BSE on r²SCAN run on orthorhombic indium vanadate finished: O K-edge XLD = 3.25 Mb, energy of the first O K-edge peak below the conduction band minimum (BSE) = 2.7 eV
HSE06 with independent particles run on Zn2HgTe3 [#9] finished: HSE06 high-frequency dielectric constant in the independent-particle approximation = 7.93, linear absorption coefficient at a wavelength of 248 nm from HSE06 hybrid-functional bands = 89.28 per μm
PBEsol+DMFT at 600 K with no U on the anions, paramagnetic, at long wavelengths run on PdMn2O6 [#62] finished: long-wavelength refractive index from DMFT = 3.23
DFT-r2SCAN run on Sr3NdF9 [P4mm] finished: ΔHf = -4.25 eV atom⁻¹
DFT-HSE06 run on HXeBO [#160] finished: computed lowest direct bandgap = 3.67 eV, computed fundamental gap including spin–orbit effects = 3.34 eV
DFT-r2SCAN run on Sr2HfTa3O7 [I4mm] finished: crystal density = 9.22 g/cm3, energy relative to competing phases = 178 meV per atom, cohesive energy (E_coh) = 6.94 eV atom⁻¹, density of states at the Fermi energy = 0.15 per eV per atom
DFT-r2SCAN run on Ag2Cr3Hf4Si3O24 [R32] finished: mean atomic volume = 15.3 Å3/atom
r²SCAN+U run on Re2CrBa4LiO12 [#166] finished: elastic shear modulus = 64 GPa, modulus of elasticity = 165 GPa
DFT-r2SCAN run on NaCu5V2S8 [P-42m] finished: ΔHf = -0.80 eV atom⁻¹
DFT-HSE06 run on Be2MgO3 [#160] finished: ΔHf = -2.65 eV atom⁻¹
r²SCAN+U with the gap of HSE06, with independent particles run on Pd4NiO5 [#84], gap: HSE06, wavelength: 450, period: 100, width: 30, height: 150 finished: real part of the film's complex refractive index at 450 nm = 3.77, k (film, λ = 450 nm) = 1.19
rev-vdW-DF2 run on OsTl4O5 [#79] finished: ΔHf = -0.85 eV atom⁻¹